Calculated properties

Formula; System; Functional; Remark; Bader effective charge of the Ge being attacked [e]; QTAIM charge of the leaving Se atom [e]; Bader charge on the Br atom of the molecule [e]; Bader charge q(H) of the transferred atom [e]
GeSe2 with an amorphous structure; reaction Ge-Se + HBr → Ge-Br + H-Se of one molecule with one Ge-Se bond, single typical site, bond length 2.36 Å, target Ge coordination: 4 Se, leaving Se coordination: 2 Ge, bond angle at Se: 102°, molecule alongside but not yet reacted; r²SCAN+rVV10; a learned potential made the glass; 0.97; -0.45; -0.31; 0.20